With r2SCAN+rVV10, we obtain for Sr3Mn2O5(OH)2 (C2) a mean atomic volume of 12 Å³/atom.

With DFT-r2SCAN, we obtain for KLi2Fe6Ge4 (P6/mmm) a ΔH_f of 0.2 eV atom⁻¹.

Calculations on Hf4FeP (P4/mcc) with DFT-r2SCAN yield a D_calc of 12.28 g cm⁻³, an energy above the convex hull of competing phases of 120 meV atom⁻¹, an atomization energy per atom of 6.10 eV atom⁻¹ and a DOS(E_F) of 0.68 per eV per atom.

Calculations on Na3FeF6 (P21/c) with r2SCAN+U yield a maximum altermagnetic spin splitting of 0.02 eV, an average altermagnetic spin splitting of 0.006 eV and an energy by which the lowest altermagnetic ordering is favored over its best non-AM competitor of 0.0 meV per magnetic atom.

Calculations on Cs3Cu3As2 (R-3m) with DFT-HSE06 yield a ΔH_f of -0.4 eV atom⁻¹.

With DFT-r2SCAN, we obtain for NaV7O8 (Fmm2) a magnetic moment per atom of 0.0 Bohr magnetons per atom.

With DFT-r2SCAN, we obtain for YCoP (I41md) (no spin) an elastic shear modulus of 63 GPa and an elastic modulus of 164 GPa.

With optB86b-vdW, we obtain for HfO2 (P4/nmm) a magnetic moment per atom of 0.0 Bohr magnetons per atom.

As measured, Zr2InC (P63/mmc) has a density of 7.1 g/cm³ (theoretical density from lattice parameters). With DFT-r2SCAN, we obtain for Zr2InC MAX phase a D_calc of 6.98 g cm⁻³, an atomization energy per atom of 6.18 eV atom⁻¹ and a DOS(E_F) of 0.26 per eV per atom.

Calculations on K6Si2O7 (P21/c) with r2SCAN+rVV10 yield a magnetic moment per atom of 0.0 Bohr magnetons per atom.

Calculations on Sr2Mg(BO3)2 (C2/m) with r2SCAN+rVV10 yield a K_0 of 114 GPa.

Calculations on Cs3FeO4 (Pnma) with r2SCAN+U yield a D_calc of 4.83 g cm⁻³ and an energy above the convex hull of competing phases of -8 meV atom⁻¹.